Calculated properties

HSE06 on r2SCAN geometries predicts that MgZnO2 (Pmc21) with Sn on 12.5% of the Zn sites (2.6×10²¹ cm⁻³) (ordered alloy, periodic array of neutral dopants, at the undoped r2SCAN lattice, no spin-orbit coupling) (remark: not checked against measurements; the host is distorted throughout the cell) has a calculated first moment of the lowest in-gap impurity band above the VBM of 0.11 eV, a calculated minimum energy of the lowest impurity band in the band gap, measured from the valence band maximum of 0.01 eV, a calculated maximum energy of the lowest defect band in the gap above the valence band edge of 0.16 eV, a percent occupancy of the lowest impurity band in the forbidden gap of 100 %, a tin share of the lowest impurity-derived band in the band gap of 5 % and a share of the lowest impurity band in the gap residing on Sn's neighboring atoms of 22 %.